DFT results

r²SCAN gives cubic Ga6 Lu4 Pt7 [No. 229] a density ρ of 14.07 g cm⁻³, a ΔE vs. competing phases of -42 meV/atom, a cohesive energy per atom of 5.48 eV atom⁻¹ and a D(E_F) of 0.24 per eV per atom.